Simulation summary

amorphous InGaZnO4 of low density (5.53 g/cm³), In atom (bonded to 5 O at 2.09 to 2.15 Å), defect-free, quenched sample 3 | DFT-r2SCAN (remark: such values missed their lab check, which had only other elements; a learned potential made the glass) | ¹¹⁵In NQCC (C_Q): 347 MHz | asymmetry parameter η of the electric field gradient tensor: 0.18